Computed values

When YSc2GaN4 (R3m, rhombohedral) is calculated with PET-MAD-S 1.6 (machine-learned potential), the c44 is 98.47 GPa.